DFT results

WSSe, 2D sheet by DFT (PBEsol) => CBM depth below vacuum 3.67 eV
SnSe, 2D sheet by DFT (PBE) => CBM depth below vacuum 3.40 eV
GeS, 2D sheet, biaxial in-plane strain ε = +1% by HSE06@PBE => CBM depth below vacuum 2.91 eV
SnMgO2, 2D sheet, uniaxial strain of +3% parallel to the shortest primitive vector by optB88-vdW (remark: doubtful) => CBM depth below vacuum 1.73 eV
PbO, 2D sheet, uniaxial strain of +1% parallel to the shortest primitive vector by PBE+D3(BJ) => CBM depth below vacuum 2.06 eV
ordered Sn0.5Ge0.5Te, 2D sheet by DFT-LDA => CBM depth below vacuum 4.04 eV
BiSbSeTe2, 2D sheet, biaxial in-plane strain ε = -1.5% by PBE0@PBE (remark: doubtful) => CBM depth below vacuum 3.74 eV
InS, 2D sheet by DFT (PBEsol) => CBM depth below vacuum 4.53 eV
MoS2, sheet by rev-vdW-DF2 => CBM depth below vacuum 4.40 eV
CaH4ZnO4, sheet by DFT (PBE) => CBM depth below vacuum 1.52 eV
GeO, 2D sheet by TPSS => CBM depth below vacuum 2.54 eV
ZnLu2S4, sheet by DFT (PBEsol) (remark: doubtful: the smearing may have much effect on the result) => CBM depth below vacuum 6.00 eV
WSe2, 2D sheet, in the WS2 lattice by PBE0@PBE => CBM depth below vacuum 2.96 eV
Cu2WS4, sheet, +4% biaxial strain in its plane by rev-vdW-DF2 => CBM depth below vacuum 4.36 eV
ZrSe2, 2D sheet by HSEsol => CBM depth below vacuum 5.03 eV
ordered In0.5Ga0.5S0.75Te0.25, 2D sheet by HSE06 hybrid DFT => CBM depth below vacuum 4.08 eV